DFT results

| crystal | symmetry | method | result | expt. |
|---|---|---|---|---|
| Hg3SrGe | P4/mmm, #123 | r2SCAN | density 9.82 g/cm3; cohesive energy (E_coh) 1.74 eV atom⁻¹; Fermi-level density of states 0.29 per eV per atom | - |
| BiSbI4Cl2 | Cm, #8 | r2SCAN+D4 | density 4.67 g/cm3; signed distance to the hull of all other phases (positive above) 43 meV per atom | - |
| CaMg2 | P63/mmc | r2SCAN | density 1.74 g/cm3; signed distance to the hull of all other phases (positive above) -54 meV per atom; cohesive energy (E_coh) 1.97 eV atom⁻¹; Fermi-level density of states 0.57 per eV per atom | - |
| Pb3CdO4 | P63/m | r2SCAN | density 7.30 g/cm3; signed distance to the hull of all other phases (positive above) 61 meV per atom; cohesive energy (E_coh) 3.80 eV atom⁻¹ | - |
| Zn3Ir4Fe | Im-3m, #229 | r2SCAN | density 15.74 g/cm3; signed distance to the hull of all other phases (positive above) 35 meV per atom; cohesive energy (E_coh) 4.90 eV atom⁻¹; Fermi-level density of states 0.41 per eV per atom | - |
| RbCsGe2Br6 | R3, #146 | r2SCAN | density 3.84 g/cm3; signed distance to the hull of all other phases (positive above) 8 meV per atom; cohesive energy (E_coh) 2.93 eV atom⁻¹ | - |
| CuRbCs2S2 | C2/c, #15 | r2SCAN+rVV10 | density 3.64 g/cm3; signed distance to the hull of all other phases (positive above) 0 meV per atom; cohesive energy (E_coh) 3.20 eV atom⁻¹ | - |
| TiHfO4 | Pnc2, #30 | r2SCAN | density 7.14 g/cm3; signed distance to the hull of all other phases (positive above) 29 meV per atom; cohesive energy (E_coh) 7.28 eV atom⁻¹ | TiHfO4 (Pbcn): density = 7.21 g/cm³ |